According to TASK, tungsten molybdenum telluride (WMo₂Te₆) (#187) has a theoretical widest gap near the Fermi level of 1.022 eV and a theoretical gap between filled and empty levels of 1.022 eV.
At the r2SCAN level, a Hf_Ti[0] center in hafnium zirconium titanium nitride (HfZr₂TiN₄) (#119) (cell size N_atoms = 32) shows a mean outward shift of the defect site's first shell of neighbours of 0.002 Å and a largest shift of a host atom of 0.030 Å.
At the HISS level, a Vac_C[0] center (site 2 of 2) in tantalum vanadium carbide (TaV₅C₆) (#12) (cell size N_atoms = 36) shows a density of states within about 0.4 eV of the Fermi level of 0.374 states/eV per atom.
According to PBEsol+DMFT, a Ni_C center in CuBC₄N₄ (#215) (1 in every 16 substituted) has a largest lasting moment of a d shell in the paramagnet of 0.020 μB and a largest instantaneous moment of a d shell of 0.949 μB.
At the SCAN level, a Li_Sn center in 1T-SnSe₂ (1 in every 9 substituted) (remark: doubtful: it includes the strain energy of another functional's geometry) shows a substitution energy of 1.7 eV.
At the PET-OMat-S (machine-learned potential) level, a V_Pd[0] center (8-fold site) in magnesium palladium telluride (MgPd₇Te₂) (#139) (30-atom supercell, referenced to the pure elements) shows a defect formation energy of 0.2 eV.
According to HSE06, the (11-20) surface plane of cesium gold arsenide (Cs₅AuAs₂) (#166) (12.3 Å thin film) has a theoretical smallest direct gap of 0.583 eV.
According to MS0, the (110) surface of V2MoCr (Fm-3m) (6.3 Å film) has a work function of 4.8 eV.